Computed values

crystal & case & method & DOS near EF (about ±0.4 eV) [states/eV per atom] \\
\hline
Ge & neutral monovacancy, 32 atoms per supercell & PBE & 0.232 \\